DFT results

PBEsol on HSE06 geometries run on hexagonal GaN, Mn–vacancy complex (Mn(Ga)–V(Ga)), charge -3, spin 2, about Cs symmetry, nucleus: Mn with 4 N at 1.83 to 2.07 Å, part of the defect and with the most spin (remark: not checked against measurements; may be spin-contaminated) finished: nuclear quadrupole coupling constant of ⁵⁵Mn = -35.2 MHz
HSE06 ΔSCF run on GaN with SiO2 films on its polar faces, O atom (bonded to 3 Si at 1.76 to 1.79 Å; 2.4 Å from the defect's centre; 1.3 Å into the amorphous SiO2 from the interface at the N face (000-1) of GaN) at an O vacancy (charge +2; 2.7 Å into the amorphous SiO2 from the interface at the N face (000-1) of GaN) in a stack (remark: atoms' shifts narrowly missed their lab check; one small model of the interface) finished: change in the same atom's O 1s binding energy on introducing the defect = 2.83 eV
r2SCAN+rVV10 run on Sb_3 on clean Si(100)-p(2×2) with buckled dimers, lowest form found, unreacted with the surface (remark: this method missed its lab check) finished: per-atom atomisation energy of the adsorbed cluster into gas-phase atoms, leaving the clean slab = 3.32 eV
DFT-r2SCAN run on amorphous oxide with a metal composition of In:Ga:Zn = 2:1:3, O atom (bonded to 1 In and 3 Zn; 3.71 Å from the defect) at interstitial H (charge -1; as H on metal; nearest metals Zn at 1.9 Å, In at 1.9 Å, Zn at 2.1 Å, Zn at 2.2 Å and In at 3.4 Å) (remark: not checked against measurements; a learned potential made the glass; usually not the lowest form at this charge; includes a lasting rearrangement of the glass; without the cell's charged background, about 0.2 eV higher per unit of positive charge; with the core hole its sign may differ) finished: O 1s BE shift (initial state only) vs. mean O BE of the defect-free film = -0.08 eV, initial-state chemical shift of the O 1s XPS binding energy from the same atom's defect-free value = -0.23 eV
transition-state theory on HSE06-D3(BJ)//r2SCAN+rVV10 run on (0001) surface of β-Si3N4 terminated by NH2 (6.0 nm⁻²) and NH (6.0 nm⁻²), etch step (*N)2(*NH)Si(OH) + HF(g) + H2O(g) → (*N)2SiF(OH)···*NH2 + H2O(g) (HF adding across the Si-N back bond (to *NH), with H2O as the proton's relay), 1.50 nm² cell (remark: r2SCAN+rVV10 missed its lab check on barriers; a proton is already shared or passed in the adsorbed state; the products lie above the transition state) finished: log10 of the rate constant in s⁻¹ for reaction from the adsorbed state at 25 °C = -9.3, log10 of the rate constant in s⁻¹ for reaction from the adsorbed state at 250 °C = -0.3, log10 of the rate constant in s⁻¹ for reaction from the adsorbed state at 600 °C = 4.5
HSE06 on r2SCAN geometries run on low-density amorphous InGaZnO4 (5.24 g/cm³), O atom (bonded to 2 In, 1 Ga and 1 Zn; 3.09 Å from the defect) at an O vacancy with one H 3.9 Å away (charge -1; as H on metal; the missing O was bonded to 2 In and 1 Ga; the metals nearest to the vacant site are In at 1.6 Å, In at 2.0 Å, In at 2.9 Å, In at 3.5 Å and Ga at 3.5 Å) (remark: such values missed their lab check; a learned potential made the glass; metals trap two of the electrons, and in HSE06 such forms are almost never as stable as charge +1) finished: ¹⁷O quadrupolar coupling constant C_Q = 2.00 MHz
LAK on r2SCAN geometries run on amorphous In-Zn oxide (In:Zn = 1:1), O atom (neighbours Zn at 1.90 Å (which has 4 O), Zn at 1.92 Å (3 O), In at 2.22 Å (5 O), Zn at 2.27 Å (5 O); 3.02 Å from the defect) at interstitial H (charge -1; as H on metal; nearest metals Zn at 1.6 Å, Zn at 1.6 Å, In at 2.9 Å, In at 2.9 Å and In at 3.2 Å) (remark: such values missed their lab check; a learned potential made the glass; usually not the lowest form at this charge; includes a lasting rearrangement of the glass) finished: ¹⁷O quadrupolar coupling constant C_Q = 2.17 MHz, quadrupolar asymmetry parameter η_Q = 0.63
DFT-r2SCAN run on amorphous ternary oxide containing indium and zinc in a mole ratio of 5 to 1, In atom (bonded to 6 O; 2.96 Å from the defect) at an O vacancy holding two H (charge +2; as one H on metal and a hydroxyl; the missing O was bonded to 3 In; nearest metals In at 1.9 Å, In at 2.2 Å, In at 2.7 Å, In at 3.1 Å and In at 3.3 Å) (remark: such values missed their lab check, which had only other elements; a learned potential made the glass) finished: C_Q(¹¹⁵In) = 193 MHz, quadrupolar asymmetry parameter η_Q = 0.55
r2SCAN+rVV10 run on short-circuited stack of SrO-ended SrRuO3(001) bottom electrode, tetragonal P4mm BaTiO3 (001) film and SrO-ended SrVO3(001) top electrode, 17 cation planes thick, ending in TiO2, cubic perovskite SrRuO3 and cubic perovskite SrVO3 strained to fit the film, abrupt single-domain model, polarized away from the top interface (remark: not checked against measurements; a band edge is near the Fermi level in r2SCAN+rVV10, so carriers may spill into the film) finished: P_z(film center)/P_z(bulk) = 87 %
DFT-r2SCAN run on B diffusing along the (10-11)[1-210] STGB of hcp Ru (remark: this method missed its lab check) finished: diffusion barrier of interstitial B along [1-210] = 1.13 eV, diffusion barrier of interstitial B along [10-1-2] = 2.10 eV
DFT-r2SCAN run on (Li, P)-codoped AlN in the rocksalt structure (16.7% and 16.7% of cation sites, respectively), stress-free, one quasi-random Al32Li8P8N48 cell (remark: the same calculation in r2SCAN+rVV10 missed its lab check) finished: total energy difference with respect to the wurtzite phase = 217.9 meV per formula unit
DFT-HSE06 run on monoclinic ZrO2 (P21/c), Ge on Zr's site next to Ta on Zr's site, charge 0, spin 1/2, about C1 symmetry, nucleus: O with 1 Ta at 2.07 Å and 2 Zr at 2.12 to 2.20 Å, 2.61 Å from the atom with the most spin (remark: this charge is never the stable one) finished: ¹⁷O hyperfine coupling (A_xx + A_yy + A_zz)/3 = -49.7 MHz, anisotropic ¹⁷O hyperfine coupling constant b (A∥ = a + 2b) = -7.35 MHz, ¹⁷O quadrupolar coupling constant C_Q = -1.40 MHz, electric field gradient asymmetry parameter = 0.20, N↑ − N↓ in the atom's Voronoi cell = 0.061 electrons, PAW-sphere s spin population of the atom = 0.006 electrons